When the isolated neutral Mo–Lu diatomic system (lowest-energy state found, zero impact parameter, as a function of c.m. collision energy) is calculated with scalar-relativistic MP2 (remark: not checked against measurements), the turning-point distance for a collision energy of 100 eV is 1.139 Å, the turning-point distance for a collision energy of 300 eV is 0.925 Å, the turning-point distance for a collision energy of 1000 eV is 0.698 Å and the turning-point distance for a collision energy of 3000 eV is 0.517 Å.
When zirconium substituted on the hafnium site at the 180° domain wall on (100) in ferroelectric Pca2_1 Hf0.5Zr0.5O2 (with the tetragonal pattern reversed and the polar layers in register, cations ordered in planes that alternate along c, charge 0, defect at (0, 0, 0) of the non-polar parent's cell, one defect per 51 Å² of wall, wall moving with oxygen crossing the cation plane) is calculated with r2SCAN on r2SCAN+rVV10 geometries (remark: not checked against measurements), the migration barrier for the domain-wall step through the defect, easier direction is 0.053 eV, the energy barrier for the DW to step through the point defect, hard direction of motion is 0.075 eV, the maximum cumulative energy rise as the domain wall passes the defect, easier direction is 0.140 eV, the Ea for domain-wall motion past the defect (overall, hard direction) is 0.146 eV and the pristine-wall migration barrier for the same area of wall is 0.105 eV.